Simulation summary

[r²SCAN] MnCu4ZnAl2 (P4/mmm), point defect Mn(Al)^0 (next to 8 Cu and 4 Zn), 32-atom host supercell: DOS within ~0.4 eV of E_F = 0.365 states/eV per atom, near-E_F spin polarization = -26.10 %, total spin magnetic moment of the cell = 18.44 μB, largest atomic spin magnetic moment = 3.888 μB
[PBEsol] NbRhP (Pnma): DOS within ~0.4 eV of E_F = 0.630 states/eV per atom, polycrystalline shear modulus in the Voigt-Reuss-Hill approximation = 96.74 GPa, Hill-averaged Young's modulus = 257.9 GPa, Poisson's ratio ν_H in the Hill approximation = 0.333, polycrystalline longitudinal sound velocity = 6.547 km/s, polycrystalline transverse sound velocity = 3.276 km/s
[PBEsol] CaZn (Cmcm), neutral Zn vacancy, 24-atom cell: DOS within ~0.4 eV of E_F = 0.789 states/eV per atom
[MN12-L] MnP-type PtSi, point defect Bi(Pt), 1 of 16 replaced: DOS within ~0.4 eV of E_F = 0.297 states/eV per atom
[r²SCAN] La3InGe (Fmmm): DOS within ~0.4 eV of E_F = 0.787 states/eV per atom
[r²SCAN] Nb4WC2N3 (P3m1): DOS within ~0.4 eV of E_F = 0.313 states/eV per atom
[mBEEF] SrMgZnGe2 (I-4m2): DOS within ~0.4 eV of E_F = 0.281 states/eV per atom
[HISS] V5Se4 (I4/m): DOS within ~0.4 eV of E_F = 0.451 states/eV per atom
[r²SCAN+SOC] Sc3Te4 (Pbam), neutral Te interstitial, 28-atom cell: DOS within ~0.4 eV of E_F = 0.260 states/eV per atom
[r²SCAN] ScPt3Ga3 (R-3), point defect V(Sc)^0, 28-atom host supercell: DOS within ~0.4 eV of E_F = 0.264 states/eV per atom
[r²SCAN+D3(BJ)] TiSnNbS6 (Cm): DOS within ~0.4 eV of E_F = 0.345 states/eV per atom
[HSE06] Sr2Cu4AlGe3 (P-4m2), neutral Ge vacancy (4-fold site), 30-atom cell: DOS within ~0.4 eV of E_F = 0.387 states/eV per atom
[PBEsol] Ni5ZnAl2 (Cmmm), point defect V(Ni)^0 (site 3 of 3), 32-atom host supercell: DOS within ~0.4 eV of E_F = 0.468 states/eV per atom
[MVS] TiW (R3), point defect Nb(Ti) (12-fold site), 1 of 16 replaced: DOS within ~0.4 eV of E_F = 0.825 states/eV per atom
[r²SCAN+SOC] β-MoB2, point defect In(Mo), 25% In doping: DOS within ~0.4 eV of E_F = 0.266 states/eV per atom
[HSEsol] Ta8Ir (I4/mmm), point defect V(Ta)^0 (14-fold site), 27-atom host supercell: DOS within ~0.4 eV of E_F = 0.794 states/eV per atom
[HSE06] B27-TiB, point defect F(B), 1 of 16 replaced: DOS within ~0.4 eV of E_F = 0.348 states/eV per atom
[PBEsol] LaFe2Ga9 (P6/mmm), point defect V(Fe)^0, 24-atom host supercell: DOS within ~0.4 eV of E_F = 0.431 states/eV per atom
[MS-B86bl] Ca3LaPd4 (P4/mmm): DOS within ~0.4 eV of E_F = 0.364 states/eV per atom
[r²SCAN+rVV10] Ti3Cu4Ge2 (P31m), point defect Ge(Cu)^0 (12-fold site), 27-atom host supercell: DOS within ~0.4 eV of E_F = 0.544 states/eV per atom
[r²SCAN+SOC] Sc6IrTe2 (P31m), point defect P(Te), 1 of 12 replaced: DOS within ~0.4 eV of E_F = 0.863 states/eV per atom
[SG4] TaTi2Si3 (P2/m): DOS within ~0.4 eV of E_F = 0.587 states/eV per atom
[r²SCAN] Sc8BiSb5 (I-4), point defect As(Sb) (site 1 of 2), 1 of 10 replaced: DOS within ~0.4 eV of E_F = 0.942 states/eV per atom
[r²SCAN-L] CaAu4Al8Si (P4mm): DOS within ~0.4 eV of E_F = 0.275 states/eV per atom